{"compound": "ZnGa2GeO6", "space_group": "P-3m1", "method": "r2SCAN+D3(BJ)", "mean atomic volume [Å³/atom]": 11.0}
{"compound": "In2YKCl6", "space_group": "R3, #146", "system": "under +1.5% shear between [1-100] and [0001]", "method": "DFT (PBEsol)", "remark": "doubtful", "effective mass of electrons [m_e]": 1.67}